Calculated properties

spinel Si3N4 by PET-OMat-S+D3(BJ) (machine-learned potential) -> energy relative to the P31c structure 86.25 meV/atom
gamma-Ge3N4 by PET-OMat-S (machine-learned potential) -> energy relative to the P31c structure 113.8 meV/atom